Calculated properties

monoclinic Mg2CdSb2 (Cm); r2SCAN+rVV10; volumetric mass density: 4.63 g cm⁻³; crystal binding energy relative to isolated atoms: 2.41 eV per atom
cubic CsInI2 (Fm-3m); r2SCAN+rVV10; volumetric mass density: 5.04 g cm⁻³; crystal binding energy relative to isolated atoms: 2.69 eV per atom
orthorhombic LaAuAs2 (Amm2); r²SCAN; volumetric mass density: 8.83 g cm⁻³; decomposition energy (negative if stable): 8 meV atom⁻¹; crystal binding energy relative to isolated atoms: 4.20 eV per atom; total density of states (TDOS) at EF: 0.15 per eV per atom
LaU2Se4 (I-42d); GGA-PBE; volumetric mass density: 8.98 g cm⁻³; decomposition energy (negative if stable): 58 meV atom⁻¹; crystal binding energy relative to isolated atoms: 5.27 eV per atom; total density of states (TDOS) at EF: 1.44 per eV per atom
rhombohedral lithium hexachlorozirconate (R-3); r2SCAN+rVV10; volumetric mass density: 2.63 g cm⁻³; decomposition energy (negative if stable): -23 meV atom⁻¹; crystal binding energy relative to isolated atoms: 4.07 eV per atom [lab value: Li2ZrCl6 (phase not stated): density 2.5 g/cm³ (298 K)]
rhombohedral uranium(V) oxide (R3m); r²SCAN; volumetric mass density: 10.67 g cm⁻³; decomposition energy (negative if stable): 197 meV atom⁻¹; crystal binding energy relative to isolated atoms: 6.92 eV per atom [lab value: U2O5 (monoclinic): density 10.5 g/cm³]
TaNbS (P4mm); r2SCAN+rVV10; volumetric mass density: 9.94 g cm⁻³; decomposition energy (negative if stable): 45 meV atom⁻¹; crystal binding energy relative to isolated atoms: 6.81 eV per atom; total density of states (TDOS) at EF: 0.63 per eV per atom
GdPtSi (P63/mmc); GGA-PBE; volumetric mass density: 10.22 g cm⁻³; decomposition energy (negative if stable): 27 meV atom⁻¹; crystal binding energy relative to isolated atoms: 5.72 eV per atom; total density of states (TDOS) at EF: 0.89 per eV per atom
tetragonal Mn2ZnSb2 (P4_2/nmc); r2SCAN+rVV10; volumetric mass density: 5.72 g cm⁻³; decomposition energy (negative if stable): 109 meV atom⁻¹; crystal binding energy relative to isolated atoms: 2.92 eV per atom
monoclinic CePtAu (C2/m); r2SCAN+rVV10; volumetric mass density: 13.65 g cm⁻³; decomposition energy (negative if stable): 24 meV atom⁻¹; crystal binding energy relative to isolated atoms: 5.67 eV per atom; total density of states (TDOS) at EF: 1.09 per eV per atom
rhombohedral Gd2Mg8Bi7 (R-3m); r2SCAN+rVV10; volumetric mass density: 6.75 g cm⁻³; decomposition energy (negative if stable): 10 meV atom⁻¹; crystal binding energy relative to isolated atoms: 2.89 eV per atom; total density of states (TDOS) at EF: 0.19 per eV per atom
orthorhombic Sc2P3 (Pmn2_1); r²SCAN; volumetric mass density: 3.26 g cm⁻³; decomposition energy (negative if stable): 69 meV atom⁻¹; crystal binding energy relative to isolated atoms: 4.93 eV per atom; total density of states (TDOS) at EF: 0.10 per eV per atom
orthorhombic Tl2SbF5 (Cmcm); GGA-PBE; volumetric mass density: 6.00 g cm⁻³; crystal binding energy relative to isolated atoms: 3.65 eV per atom
monoclinic RbNaTiO3 (C2/c); r²SCAN; volumetric mass density: 3.80 g cm⁻³; decomposition energy (negative if stable): -29 meV atom⁻¹; crystal binding energy relative to isolated atoms: 5.17 eV per atom
cubic Ba2AuSb (Fm-3m); r²SCAN; volumetric mass density: 6.97 g cm⁻³; decomposition energy (negative if stable): 16 meV atom⁻¹; crystal binding energy relative to isolated atoms: 3.63 eV per atom
cubic RbPtCrF6 (F-43m); r2SCAN+U; volumetric mass density: 5.26 g cm⁻³; decomposition energy (negative if stable): 229 meV atom⁻¹
rhombohedral LiTi2O4 (R-3m); r2SCAN+U; volumetric mass density: 3.69 g cm⁻³; total density of states (TDOS) at EF: 0.10 per eV per atom
hexagonal Rb2Ac3AsS4 (P6_3/mmc); r2SCAN+rVV10; volumetric mass density: 5.35 g cm⁻³; decomposition energy (negative if stable): 39 meV atom⁻¹; crystal binding energy relative to isolated atoms: 4.92 eV per atom
trigonal Li2CdZnP2 (P3m1); r2SCAN+rVV10; volumetric mass density: 4.20 g cm⁻³; decomposition energy (negative if stable): 70 meV atom⁻¹; crystal binding energy relative to isolated atoms: 2.75 eV per atom
LaPtAl (Pnma); r²SCAN; volumetric mass density: 9.18 g cm⁻³; decomposition energy (negative if stable): -21 meV atom⁻¹; crystal binding energy relative to isolated atoms: 5.53 eV per atom; total density of states (TDOS) at EF: 0.42 per eV per atom
cubic LuMgCo4 (F-43m); r²SCAN; volumetric mass density: 8.61 g cm⁻³; decomposition energy (negative if stable): 2 meV atom⁻¹; crystal binding energy relative to isolated atoms: 4.28 eV per atom; total density of states (TDOS) at EF: 1.02 per eV per atom
cubic Ba2TmPaO6 (Fm-3m); r²SCAN; volumetric mass density: 7.68 g cm⁻³
LiAlSi2O6 (P21212); r²SCAN; volumetric mass density: 2.42 g cm⁻³; crystal binding energy relative to isolated atoms: 6.18 eV per atom [lab value: LiAlSi2O6 (alpha spodumene, C2/c): density 3.1 g/cm³]
OsO2F (P21/c); r2SCAN+rVV10; volumetric mass density: 8.82 g cm⁻³; decomposition energy (negative if stable): 13 meV atom⁻¹; crystal binding energy relative to isolated atoms: 5.18 eV per atom
tetragonal CePt2Si2 (P4/nmm); r²SCAN; volumetric mass density: 10.92 g cm⁻³; decomposition energy (negative if stable): -92 meV atom⁻¹; crystal binding energy relative to isolated atoms: 6.11 eV per atom; total density of states (TDOS) at EF: 0.59 per eV per atom
TiPd (P21/m); GGA-PBEsol; volumetric mass density: 8.49 g cm⁻³; total density of states (TDOS) at EF: 1.04 per eV per atom
cubic Ag7O8 (Pm-3); r²SCAN; volumetric mass density: 7.31 g cm⁻³; crystal binding energy relative to isolated atoms: 2.93 eV per atom; total density of states (TDOS) at EF: 0.49 per eV per atom
monoclinic barium lanthanum indate (P2_1); r²SCAN; volumetric mass density: 6.57 g cm⁻³; decomposition energy (negative if stable): 32 meV atom⁻¹; crystal binding energy relative to isolated atoms: 5.61 eV per atom
triclinic Li2V(PO4)F2 (P1); r2SCAN+U; volumetric mass density: 3.39 g cm⁻³; decomposition energy (negative if stable): 35 meV atom⁻¹
monoclinic CuCr5S8 (Cm); r²SCAN; volumetric mass density: 4.06 g cm⁻³; decomposition energy (negative if stable): 21 meV atom⁻¹; crystal binding energy relative to isolated atoms: 4.16 eV per atom
monoclinic iron orthovanadate (Cc); r2SCAN+U; volumetric mass density: 2.15 g cm⁻³; decomposition energy (negative if stable): 55 meV atom⁻¹ [lab value: FeVO4 (phase not stated): density 3.65 g/cm³ (crystalline phase)]
trigonal ZrTiFe4 (P-3m1); r²SCAN; volumetric mass density: 7.09 g cm⁻³; decomposition energy (negative if stable): 12 meV atom⁻¹; crystal binding energy relative to isolated atoms: 5.04 eV per atom; total density of states (TDOS) at EF: 0.54 per eV per atom